First-principles data

The band of the C-H stretch of CH2 bonded to C and N (the lower in wavenumber of 2 such; 3 modes per cell) at the reacting site after the step Si-H* + Hf(NEtMe)4 → Si-Hf(NEtMe)3* + HNEtMe on Si(111), with one H on each top Si atom (1.2 nm² cell) was studied in r²SCAN+rVV10 (remark: the product may have lower forms), where its intensity-weighted ⟨ν̃_harm⟩ equals 2943 cm-1, its Morse-estimated fundamental ν01 equals 2808 cm-1 and its harmonic frequency with H replaced by D equals 2148 cm-1.

Within r²SCAN + Landauer transport, interstitial F at the Σ5 (210)[001] symmetric tilt grain boundary in CsCl-type NiAl (5.45 solute atoms per nm²) (remark: this method missed its lab check on pure metals' clean boundaries; the solute changed the boundary's structure; may not be converged) is found to have a solute contribution to the specific grain boundary resistance of 0.928 fΩ m², an ASR (area-specific resistance) of 1.74 fΩ m², a mean probability of electron backscattering at the interface of 63.9 % and a Landauer conductance divided by cross-sectional area of 0.3665 ×10¹⁵ S/m².